DFT results

| compound | space group | case | functional | remark | result |
|---|---|---|---|---|---|
| clean α-Al₂O₃(0001) surface | - | C atom (in C3H5O2; bonded to 2 H and 2 C) of reacted EtCOOH (split into C3H5O2 (on Al) and H (on O)), adsorption density 0.73 nm⁻² | PBEsol ΔSCF on r2SCAN+rVV10 geometries | other products may be lower | C 1s XPS binding energy referred to the vacuum level of the surface before adsorption and calibrated to a single measured peak 290.60 eV |
| amorphous HfO2 with 6.7 OH per nm² | - | reaction O-H* + Hf(MeCp)2Me(OMe) → O-Hf(MeCp)2(OMe)* + CH4 (Hf(MeCp)2Me(OMe) = methoxo(methyl)bis(methylcyclopentadienyl)hafnium), 1.19 nm² cell | HSE06-D3(BJ)//r2SCAN+rVV10 | r2SCAN+rVV10 missed its lab check on barriers; a lower path may exist; one patch of a glass that a learned potential made | energy barrier with respect to the adsorbed state 1.19 eV; TS energy relative to separated reactants -0.67 eV |
| the gas-phase reaction Cu(hfac)(CO) → Cu(hfac) + CO | - | hfac: hexafluoroacetylacetonato | a collision-limit estimate on PBE0-D3(BJ) | not checked against measurements | log10 of the upper limit to the high-pressure-limit rate constant (s⁻¹) at 200 °C 0.0; log10 of the upper limit to the high-pressure-limit rate constant (s⁻¹) at 300 °C 3.1; log10 of the upper limit to the high-pressure-limit rate constant (s⁻¹) at 400 °C 5.2 |
| wurtzite GaN | P63mc | Ta on Ga's site, charge +2 | r²SCAN | - | Ta displacement from the ideal lattice site 0.03 Å |
| zinc-blende BP | F-43m, No. 216 | Naᵢ, 1×10²⁰ cm⁻³ of defects in the +1 charge state, neglecting phonon-carrier scattering | HSE06 (partly with r2SCAN force constants) + T-matrix and Boltzmann transport | the same calculation in r2SCAN missed its lab check on dopants that give free carriers | mean phonon scattering rate at 1.5 THz due solely to defect-induced IFC changes 0.029 ns⁻¹; mean phonon scattering rate at 2 THz due solely to defect-induced IFC changes 0.093 ns⁻¹; mean phonon scattering rate at 3 THz due solely to defect-induced IFC changes 0.49 ns⁻¹; mean phonon scattering rate at 4 THz due solely to defect-induced IFC changes 1.6 ns⁻¹; mean phonon scattering rate at 6 THz due solely to defect-induced IFC changes 11 ns⁻¹; mean phonon scattering rate at 8 THz due solely to defect-induced IFC changes 63 ns⁻¹ |
| wurtzite AlN with Ca on 12.5% of the cation sites and Hf on 12.5% of the cation sites | - | stress-free, one quasi-random Al36Ca6Hf6N48 cell | PBEsol | - | ε_11^S (static, ⊥ c) 9.81; κ_33 (static, fixed strain) 12.44 |
| (Ga, Ta):Hf₀.₅Zr₀.₅O₂, antipolar orthorhombic Pbca, Ga/(all cations) = 12.5%, Ta/(all cations) = 12.5% | - | fully relaxed, single Hf₁₂Zr₁₂Ga₄Ta₄O₆₄ SQS | PBEsol | not checked against measurements | relative energy (polar Pca2_1 phase = 0) 12.6 meV per formula unit |
| F on O's site in amorphous In-Zn oxide (In:Zn = 1:3) | - | at an O site originally bonded to Zn at 1.99 Å, Zn at 2.02 Å, In at 2.13 Å, In at 2.30 Å | HSE06 (relaxed in HSE06) | a learned potential made the glass; not checked against measurements; one site in one model | ΔE for filling V_O with ½F₂ (q = 0 → +1, E_F = E_CBM, negative if favorable) -3.97 eV; ΔE for filling V_O with ½F₂ (q = +2 → +1, E_F = E_CBM, negative if favorable) -3.73 eV |
| H–Si(100)(2×1) with one Si–H bond per dimer atom | - | F atom (bonded to Si of the surface; one of 2 alike) of reacted F2 (split into 2 × F (on Si)), adsorption density 0.85 nm⁻² | r2SCAN ΔSCF on r2SCAN+rVV10 geometries | other products may be lower | F 1s XPS binding energy referred to the vacuum level of the surface before adsorption and calibrated to a single measured peak 690.72 eV |
| CH3CHCHC adsorbed on Ni/Si-terminated NiSi(111) | - | - | RPBE//rev-vdW-DF2 | the same calculation in rev-vdW-DF2 missed its lab check | E_f (vs. CH₄(g), H₂(g)) 4.88 eV |
| SiGe (F-43m) with Bi on 1.56% of the Ge sites (3.7×10²⁰ cm⁻³) | - | ordered alloy, periodic array of neutral dopants, at the undoped r2SCAN lattice, no spin-orbit coupling | HSE06 on r2SCAN geometries | not checked against measurements | number of conduction-band electrons per donor 1; calculated E_C − E_V of the undoped host 1.092 eV |
| the product complex of the gas-phase reaction SiCl3(CH2CH2CH3) + Si(OH)(OSiH3)3 → SiCl2(OH)(CH2CH2CH3) + SiCl(OSiH3)3 | - | singlet; second reactant: a molecular model of a lone silanol; surface modeled: silica | ωB97M-V//ωB97X-D3(BJ) | not checked against measurements | enthalpy change from the free reactants at 298 K -34.4 kJ mol⁻¹ |